Calculated properties

[PBE0@PBE] ordered AlAs0.5P0.5 (P-4m2), under uniaxial strain of +3% in the [001] direction: theoretical band gap = 2.4 eV